Computed values

According to transition-state theory on rev-vdW-DF2//r²SCAN+rVV10, the reaction C2H5S2* → C2H4S + S* + H* at a full inhibitor layer of 1,2-ethanedithiol (bound by ethanedithiol + OH* → C2H5S2* + H2O; 3.3 per nm²) on amorphous HfO2 film surface with an areal OH density of 6.7/nm² (1.19 nm² surface unit cell) (remark: r2SCAN+rVV10 missed its lab check on layers' densities and losses; one patch of a glass that a learned potential made; the loss may only thin the layer; with estimated vibrations) has a log10(net TOF / s⁻¹) at 150 °C, without competing reactions of -11.4, a log10(net TOF / s⁻¹) at 250 °C, without competing reactions of -6.6, a log10(net TOF / s⁻¹) at 350 °C, without competing reactions of -3.3 and a log10(net TOF / s⁻¹) at 450 °C, without competing reactions of -1.0.